Calculations on the gas-phase dissociative electron attachment e⁻ + MoCl(NCMe)2 → Mo(NCMe)2 + Cl⁻ (NCMe: acetonitrile) with r2SCAN-D4//ωB97X-D3(BJ) (remark: not checked against measurements; an electronic state is unsure) yield a thermochemical onset at 0 K of 0.89 eV.